ZrRu2Sn in P4/mmm by BLYP → calculated HOMO-LUMO gap 0.000 eV
InGaAs2 in R3, neutral missing As atom (v_As) (site 1 of 4), 32-atom supercell, elemental reference states by HSE (remark: doubtful: it includes the strain energy of another functional's geometry) → formation energy E_f 2.9 eV
In2Ga4As5Sb in Pm, Sn substituting for Ga (site 1 of 4), 1 in 8 by HSE (remark: doubtful: it includes the strain energy of another functional's geometry) → ΔE_sub 1.2 eV
AgInTe2 in I-42d, Pt substituting for Ag, 1 in 8 by GGA-PBEsol → ΔE_sub 0.7 eV
DyAgCu4 in I-4m2 by r²SCAN → magnetization M 0.8 μB/atom; vs experiment: DyAgCu4 (AuBe5 type, F-43m): saturation moment per atom = 1.47 μB (polycrystal, 4.2 K, extrapolated to infinite field, Faraday magnetization)
HfMoN2 in Pnma, (010) surface, 4.5 Å film by GGA-PBEsol → N(E) within ~0.2 eV of E_F 0.593 states/eV per atom
Ba2Ag3In6 in P-62m, (10-10) surface plane, t_film = 22.3 Å by GGA-PBEsol → surface formation energy 0.7 J m-2
ReSTe in P-1 by rVV10 (remark: doubtful: two programs disagree under rVV10) → effective mass of electrons 0.69 m_0
Hf2TiS6, neutral S-on-Hf antisite defect (S_Hf) in a sheet, 36 atoms per supercell by HSE → calculated widest gap in the density of states around E_F 1.893 eV, calculated HOMO-LUMO gap 1.893 eV
VCo5 in Cmmm, (010) surface, 10.5 Å film by r²SCAN (remark: doubtful) → N(E) within ~0.2 eV of E_F 0.920 states/eV per atom, spin polarisation near the Fermi level -31.62 %, maximum local spin moment 1.712 Bohr magnetons
TeSe2 in C2, neutral missing Se atom (v_Se), tellurium-rich, 24 atoms/cell by r2SCAN+D3(BJ)-ATM → formation energy E_f 1.1 eV
LaRhPd2Al4 in R-3m, neutral Al-on-Rh antisite defect (Al_Rh), 32-atom supercell, elemental reference states by GGA-PBEsol → formation energy E_f 2.2 eV
Ag2ClBr in Fmm2, (010) surface plane, t_film = 11.8 Å by r²SCAN → calculated band gap E_g 2.1 eV
La2IrRhP2O2 in P-4m2, Mo on the Rh site (Mo_Rh), substituted fraction x = 1/4 by r²SCAN → N(E) within ~0.4 eV of E_F 0.249 states/eV per atom
Nb2W3MoC6 in Pmm2, neutral missing Mo atom (v_Mo), 48-atom supercell, elemental reference states by r²SCAN → formation energy E_f 5.2 eV
La6GeTe3S2 in C2/m, (010) surface plane, t_film = 12.9 Å by GGA-PBEsol → work function 2.6 eV